Computed values

| Formula | Space group | Case | Theory | Remark | Result |
|---|---|---|---|---|---|
| HfO<sub>4</sub>Zr | Pc, No. 7 | (Sr<sub>Hf</sub> + H<sub>i</sub>) complex, polar orthorhombic phase, Hf and Zr in alternate (001) planes, charge 0, spin 1/2, about C1 symmetry, nucleus: Zr with 7 O at 2.02 to 2.31 Å, 2.1 Å from the atom with the most spin | r2SCAN on HSE06 geometries | this charge is never the stable one; the isotropic part is numerically unsure by about 3 MHz; the isotropic part lacks core polarization; in a test radical the isotropic part was over 25% off the all-electron value | isotropic ⁹¹Zr HFCC 12.9 MHz |
| hydroxylated monoclinic HfO2(001), with 7.6 bridging OH per nm², then modified (OH replaced by Br: 0.9 per nm²) | - | recoil ejection of HfBr from the surface, 17.0 eV recoil of HfBr as a whole along the outward surface normal, 6 Hf-O bonds to the surface, Hf 2.44 Å below the highest atom, 1.06 nm² cell, 0 K, single trajectory, departing fragment = kicked atoms plus any ligands still attached, minus any atoms that broke away | r2SCAN molecular dynamics | may be off, as the trajectory didn't conserve energy well | normal-component kinetic energy of the leaving fragment at 149.56 fs 2.41 eV; normal-component kinetic energy of the leaving fragment at 190.7 fs 1.70 eV; normal-component kinetic energy of the leaving fragment at 233.14 fs 1.79 eV; normal-component kinetic energy of the leaving fragment at 281.46 fs 1.37 eV |
| protolytic elimination of HF from RuOF<sub>4</sub> + CH<sub>3</sub>OH to form RuO(CH<sub>3</sub>O)F<sub>3</sub> in the gas phase | - | - | transition-state theory with Eckart tunneling on ωB97M-V//ωB97X-D3(BJ) | this method missed its lab check on rates; overstated, as the saddle lies below the reactants | log₁₀ of the second-order rate constant (cm³ molecule⁻¹ s⁻¹) in the infinite-pressure limit at 100 °C -13.6; log₁₀ of the second-order rate constant (cm³ molecule⁻¹ s⁻¹) in the infinite-pressure limit at 200 °C -13.7; log₁₀ of the second-order rate constant (cm³ molecule⁻¹ s⁻¹) in the infinite-pressure limit at 300 °C -13.8; log₁₀ of the second-order rate constant (cm³ molecule⁻¹ s⁻¹) in the infinite-pressure limit at 400 °C -13.7 |
| gaseous SnMeF | - | name: fluoro(methyl)tin | binary-encounter-Bethe (BEB) theory on G0W0 levels//ωB97X-D3(BJ) | not checked against measurements | Maxwellian EII rate coefficient at kT_e = 2 eV 3.1e-16 m³/s; Maxwellian EII rate coefficient at kT_e = 3 eV 2.2e-15 m³/s; Maxwellian EII rate coefficient at kT_e = 5 eV 1.3e-14 m³/s; Maxwellian EII rate coefficient at kT_e = 10 eV 6.2e-14 m³/s |
| GaP:Cd (F-43m, [Cd] = 1.5×10²¹ cm⁻³, 6.25% of the Ga sublattice) | - | neutral dopants in a periodic supercell, undoped r2SCAN lattice parameters, without SOC | LAK on r2SCAN geometries | not checked against measurements | M<sub>rms</sub>·V<sub>cell</sub> for dopant scattering of holes (q = 0.81 Å⁻¹, states 0.29 eV from E<sub>v</sub>) 100 eV Å³ |
| aqueous cleavage of the Ge-O bond of GeH(GeH3)2-OH (a cluster model of germanium) by water | - | +3 explicit H2O, pure H2O, associative | LC-ωPBE-D3(BJ)/SMD//B3LYP-D4 | this method missed its lab check | activation free energy at 25 °C (largest rise from the reactants or any earlier minimum) 100.9 kJ mol⁻¹; log10 of the Eyring rate constant per bond (s⁻¹) in pure water at 25 °C -4.9 |
| zinc-blende SiGe | F-43m | S on Si's site, an ordered alloy, charge +1, spin 1/2, about Td symmetry, nucleus: Si with 4 Ge at 2.39 to 2.41 Å, 2.39 Å from the atom with the most spin, mean of 12 alike | DD-PBE0 on HSE06 geometries | - | local spin population from Voronoi analysis 0.010 electrons |
| zircon-type HfO<sub>4</sub>Si | - | Sc<sub>Hf</sub> defect, net magnetization 1 μB (q = 0), 0 μB (q = -1) | HISS + one-dimensional multiphonon theory with HSE06 coupling | the same atoms are lower as another defect; from an extrapolated curve; near or past the s-wave limit, so it only shows fast capture; such values missed their lab check badly, and real capture can be far faster | σ<sub>p</sub> (direct multiphonon, 300 K, q = -1) 3.6e-13 cm² |
| amorphous phase of In-Ga-Zn-O with 3:2:1 cation stoichiometry | - | Ga atom (with a share of the trapped electrons; neighbours O at 1.85, 1.90 and 1.91 Å; nearest metal Ga at 2.38 Å; 1.56 Å from the defect) at an O vacancy holding one H (charge -1; as H on metal; the missing O was bonded to 2 In and 2 Ga; nearest metals Ga at 1.6 Å, Ga at 1.7 Å, In at 2.5 Å, In at 2.9 Å and In at 3.5 Å) | LAK on r2SCAN geometries | such values missed their lab check; a learned potential made the glass; metals trap two of the electrons, and in HSE06 such forms are almost never as stable as charge +1; includes a lasting rearrangement of the glass | C_Q(⁷¹Ga) 21.7 MHz; EFG asymmetry parameter η 0.62 |
| S-doped InAlP<sub>2</sub> (P4̅m2), 6.25% S_P, 1.4×10²¹ cm⁻³ | - | chemically ordered alloy, periodic neutral impurities, r2SCAN lattice of the undoped host, spin-orbit coupling neglected | TASK on r2SCAN geometries | the same calculation in HSE06 missed its lab check; the Fermi level is uncertain; the sampled k-points may miss some valleys | Fermi energy measured from the top of the valence band 2.855 eV |
| S adsorbed on clean Al(100), coverage 6.3 nm⁻² | - | A = 1.27 nm² per surface cell | r2SCAN+rVV10 | a rebuilt layer, which a real surface needn't reach | average Bader charge, before surface modification, on surface Al atoms that receive 1 added S 0.00 e; avg. Al-Al back bond length, surface before modification, intact bonds, surface Al with 1 added S 2.839 Å; avg. Al-Al back bond length, modified surface, intact bonds, surface Al with 1 added S 2.974 Å |
| substitutional aluminum (Al_Hf) near the interface in an amorphous HfO<sub>2</sub>-on-InGaZn<sub>4</sub>O<sub>7</sub> stack, both layers amorphous | - | within a-HfO<sub>2</sub>, 1.0 Å beyond interface 1, first shell of 5 O | HSE06 hybrid DFT | one site in one model; involves a charge at which the stack's own anions bond to each other; not converged with the cell's size; this method missed its lab check | spacing of the (q/q−1) and (q+1/q) charge transition levels, U_eff = ε(q/q−1) − ε(q+1/q), at q = 0 -0.74 eV |
| CHC* dissociation to C2* + H* at the (100) surface of iridium | - | - | rev-vdW-DF2 | not checked against measurements | Δ<sub>r</sub>E for separately adsorbed species 0.73 eV |
| SiO<sub>2</sub> on (110)-oriented Si<sub>0.75</sub>Ge<sub>0.25</sub> strained to match the silicon lattice | - | Si dangling bond (backed by three O) with added Cl (charge 0; 4.6 Å into the amorphous SiO2 from the interface; nearest its centre are Cl at 1.0 Å, Si at 1.0 Å and O at 2.1 Å) in a stack | PBEsol on HSE06 geometries | atoms' shifts narrowly missed their lab check; one small model of the interface | defect-induced O 1s core-level binding-energy shift without final-state effects, for an individual atom 3.9 Å from the defect centre -0.02 eV; defect-induced Si 2p core-level binding-energy shift without final-state effects, for an individual atom 4.0 Å from the defect centre 0.01 eV; defect-induced O 1s core-level binding-energy shift without final-state effects, for an individual atom 4.1 Å from the defect centre -0.02 eV; defect-induced O 1s core-level binding-energy shift without final-state effects, for an individual atom 4.2 Å from the defect centre 0.02 eV; defect-induced O 1s core-level binding-energy shift without final-state effects, for an individual atom 4.4 Å from the defect centre 0.03 eV; defect-induced Si 2p core-level binding-energy shift without final-state effects, for an individual atom 4.7 Å from the defect centre -0.07 eV |
| CHf | Fm-3m, No. 225 | B<sub>i</sub> defect, most stable position, B coordination: 3 C + 1 Hf, B precursor: B<sub>2</sub>H<sub>6</sub>, by-product: H<sub>2</sub> | RPBE on rescaled r2SCAN geometries | not checked against measurements | dissolution energy neglecting zero-point vibrations 2.93 eV; solution energy E<sub>sol</sub> with r²SCAN ZPE 2.63 eV |
| the aqueous cleavage of the Si-Si bond of SiH3-SiH3 (a cluster model of silicon) by HF2⁻ | - | 6 further explicit waters, etchant at 1 mol/L, direct path with no adduct | r2SCAN-D4/SMD//B3LYP-D4 | this method missed its lab check | activation free energy at 25 °C (largest rise from the reactants or any earlier minimum) 100.2 kJ mol⁻¹; base-10 logarithm of the per-bond Eyring rate in s⁻¹ at 25 °C and an etchant concentration of 1 mol L⁻¹ -4.8 |
| the reaction Ti(CH3CH(CH3)O)(CH3C(CH3)O)* → Ti(CH3CH(CH3)O)* + CH3C(CH3)O* on Si/Ti-terminated Ti5Si3(0001) | - | - | RPBE//rev-vdW-DF2 | the program warned about an electronic state; the saddle has no imaginary mode on a rigid slab | E<sub>TS</sub> − E<sub>IS</sub>, with the adsorbed reactant as initial state 0.52 eV |
| Si on Se's site in free-standing monolayer 1T-ZrSe2 | - | - | HSE06 hybrid DFT | depends on the cell's size; one charge is never the lowest in HSE06 (negative U); such values missed their lab check | (0/−1) charge transition level above the VBM 1.09 eV; (0/−1) charge transition level below the CBM 0.11 eV; ε(0/-1) vs. vacuum -5.09 eV |
| OZn | P6<sub>3</sub>mc, No. 186 | wurtzite, [0001] tension at a fixed hydrostatic pressure of 8 GPa, other stress components relaxed, stress and strain relative to the hydrostatic state | r2SCAN meta-GGA | - | Zn-O bond length (most elongated bond of this type) under a tensile strain of 12.5% 1.994 Å; Zn-O bond length (most elongated bond of this type) under a tensile strain of 15% 2.020 Å; Zn-O bond length (most elongated bond of this type) under a tensile strain of 17.5% 2.053 Å; Zn-O bond length (most elongated bond of this type) under a tensile strain of 20% 2.103 Å; Zn-O bond length (most elongated bond of this type) under a tensile strain of 22.5% 2.189 Å; Zn-O bond length (most elongated bond of this type) under a tensile strain of 23.8% 2.253 Å |
| amorphous In-Ga-O with In:Ga = 1:5 | - | O atom (neighbours Ga at 1.87 Å (which has 4 O), Ga at 1.89 Å (5 O), Ga at 1.99 Å (5 O)), pristine structure from quench run 5 | LAK ΔSCF on r2SCAN geometries | not checked against measurements; a learned potential made the glass | O 1s BE shift vs. mean O BE of the defect-free film -0.11 eV |
| reaction MoH2Cp2* → MoH2(Cp)* + (Cp)* on Mo(110) precovered with 4.6 NH per nm² | - | lateral cell area: 1.75 nm² | harmonic transition-state theory on RPBE//rev-vdW-DF2 | an adsorbate's ring lies on the surface, and has nearly left its metal; may be too fast, as any rise to the separated fragments isn't counted | log10(k<sub>1</sub>/s⁻¹), forward step, T = 200 °C 9.9; log10(k<sub>1</sub>/s⁻¹), forward step, T = 300 °C 10.4; log10(k<sub>1</sub>/s⁻¹), forward step, T = 400 °C 10.9 |
| amorphous Al<sub>2</sub>O<sub>3</sub>/amorphous SiO<sub>2</sub> heterostructure | - | O atom (bonded to 1 Si at 1.70 Å and 2 Al at 1.78 to 1.86 Å; 4.0 Å from the defect's centre; 0.6 Å into the amorphous Al2O3 from the interface) at an O vacancy with added 2 H (charge +4; 2.4 Å into the amorphous Al2O3 from the interface) in a stack | HSE06 ΔSCF | atoms' shifts narrowly missed their lab check; one small model of the interface; includes a wider rearrangement of the stack; an unsure alignment; atoms move off their sites; the passivant doesn't stay bonded at the defect | O 1s binding energy shift with respect to the same atom without the defect 1.87 eV |
| InAlP<sub>2</sub> (P-4m2) with O replacing 3.12% of the P atoms, i.e. 6.8×10²⁰ O atoms per cm³ | - | chemically ordered alloy, periodic neutral impurities, r2SCAN lattice of the undoped host, spin-orbit coupling neglected | r2SCAN meta-GGA | not checked against measurements; one dopant per cell can't show mixed charge states | number of free carriers per dopant atom in the host bands 0.00 |
| wurtzite AlN | P63mc | Y on Al's site next to a vacancy of N, charge -2, spin 1/2, about Cs symmetry, nucleus: Al with 3 N at 1.93 to 1.99 Å, 2.84 Å from the atom with the most spin, mean of 2 alike | PBEsol on HSE06 geometries | - | quadrupole coupling constant C<sub>Q</sub>(²⁷Al) -6.38 MHz; local spin population from Voronoi analysis 0.158 electrons |
| AlSc | Pm-3m, No. 221 | isolated [110] wire in vacuum, 0.45 nm in diameter,, 4-atom Al<sub>2</sub>Sc<sub>2</sub> repeat unit | RPBE on rescaled r2SCAN geometries | functionals differ widely on its moments | broadened density of states at the Fermi level (E<sub>F</sub> in the band gap) 0.0551 states/(eV atom) |
| a shorted capacitor of polar (Pca21) Hf0.5Zr0.5O2 (001) between Hf-ended HfN(111) electrodes | - | 8 cation planes thick, ordered alloy, rock-salt HfN strained to fit the film, abrupt single-domain model, polarization counted from cubic fluorite | PBEsol on r2SCAN+rVV10 geometries | not checked against measurements; the electrode is strained by up to 5.3%; the film became distorted at an interface | out-of-plane internal field E<sub>int</sub> in the film (positive if parallel to the polarization) -2.7 MV/cm |
| dissociation of adsorbed Al(CH<sub>3</sub>)<sub>2</sub>Cl into Al(CH<sub>3</sub>)<sub>2</sub>* and Cl* on Al-terminated NiAl(100) | - | - | harmonic transition-state theory on optB88-vdW//rev-vdW-DF2 | the same calculation in rev-vdW-DF2 missed its lab check on barriers; it probably has a faster way to split | log10(k<sub>1</sub>/s⁻¹), forward step, T = 200 °C 11.1; log10(k<sub>1</sub>/s⁻¹), forward step, T = 300 °C 11.4; log10(k<sub>1</sub>/s⁻¹), forward step, T = 400 °C 11.6; log₁₀(k_−1/s⁻¹), reverse step, per site with θ = 1 for each reacting adsorbate, T = 300 °C 9.8; log₁₀ of the surface reaction probability per collision from the gas phase at 300 °C 0.0 |
| low-cristobalite SiO<sub>2</sub>(101) (single-silanol coverage: 4.9 nm⁻²) | - | band of the antisymmetric C-H stretch of CH3 bonded to Si (6 modes per cell) at the reacting site before the step O-SiMe3* + SiH(NMe2)3 → O-SiH(NMe2)2* + SiMe3(NMe2) (earlier: SiMe3(NMe2) binds at O-H and loses NMe2 as HNMe2), A<sub>cell</sub> = 1.6 nm² | rev-vdW-DF2 | - | average length of the bonds undergoing the stretching vibration 1.103 Å |
| an O vacancy with added NH near the interface of Al2O3 on As-terminated In0.5Ga0.5As(001) | - | 1.0 Å into the amorphous Al2O3 from interface 1, the upper As-terminated (001) face of In0.5Ga0.5As against Al2O3 | HSE06 hybrid DFT | one site in one model; shallow levels aren't counted | stable charge state q for E<sub>F</sub> anywhere in the In<sub>0.5</sub>Ga<sub>0.5</sub>As band gap 0.00 e |
| HCl adsorbed on Si-terminated NiSi2(111) precovered with 9.5 Cl per nm² | - | 1.15 nm² cell | r2SCAN+rVV10//rev-vdW-DF2 | the same calculation in rev-vdW-DF2 missed its lab check on clean surfaces; the surface itself rearranges | surface binding energy of the adsorbate, E<sub>b</sub> (negative if bound) -0.20 eV; change in E<sub>ads</sub> with respect to the pristine surface (positive = less strongly bound) -0.01 eV |
| zinc-blende GaAs | F-43m | Zn on Ga's site next to a vacancy of As, in its lowest form at each charge | DD-r2SCAN | - | min eig(P<sub>ij</sub>), elastic dipole tensor, q = +2, E<sub>F</sub> − E<sub>VBM</sub> = 0 (positive for expansion) 7.1 eV; median eigenvalue of P<sub>ij</sub> for q = +2 and E<sub>F</sub> = E<sub>v</sub> (positive = lattice expansion) 10.1 eV; P<sub>max</sub>(q = +2, E<sub>F</sub> = E<sub>VBM</sub>), largest eigenvalue of the elastic dipole tensor (positive = expansion) 10.1 eV |
| amorphous phase of In-Ga-Zn-O with 2:1:2 cation stoichiometry | - | Zn atom (bonded to 4 O at 1.92 to 2.13 Å), pristine structure from quench run 7 | LAK on r2SCAN geometries | such values missed their lab check; a learned potential made the glass | ⁶⁷Zn quadrupole coupling constant (C_Q) 27.3 MHz |